LiNbPtZn (F-43m)
functional: r²SCAN
electronic dielectric constant: 24.63
lowest optical phonon frequency at Γ: 174 cm⁻¹
max. Gamma-point phonon frequency (incl. LO/TO splitting): 417 cm⁻¹

hexagonal InYO₃ (P6₃cm)
functional: r²SCAN
calculated density: 5.97 g/cm^3
decomposition energy ΔEd (compound minus competing phases): 4 meV per atom
cohesive energy (E_coh): 5.87 eV per atom

tetragonal TlInSe2 (I4/mcm)
functional: r²SCAN
magnetization M: 0.00 μ_B/atom

orthorhombic BiAgSCl₂ (Cmcm)
functional: r²SCAN
E_f: -0.76 eV per atom

cubic IrThSb (F-43m)
functional: HSE06
calculated Eg: 1.14 eV

triclinic Ag₄TeSe₃S₄ (P1)
functional: r²SCAN
average volume per atom: 24.2 Å³/atom

mitrofanovite Pt₃Te₄
functional: r²SCAN
rms electron velocity at the Fermi level: 8.15 10⁵ m/s
r2SCAN Drude plasma frequency averaged in the layer plane: 5.30 eV

orthorhombic Al₃Ir₄Mg (Cmmm)
functional: r²SCAN
average volume per atom: 13.6 Å³/atom

tetragonal Pd₂Mg₂Ca (I4/mmm)
functional: r²SCAN
bulk resistivity at room temperature: 6.2 micro-ohm cm

tetragonal Hg₂RbPBr₂ (P-4m2)
functional: r²SCAN+rVV10
average volume per atom: 31.4 Å³/atom

KPaO3 (Pm-3m)
functional: HSE06
calculated smallest direct band-gap energy Eg,dir: 5.38 eV

monoclinic GaSeCl (P2₁/m)
functional: r²SCAN+D4
average volume per atom: 26.2 Å³/atom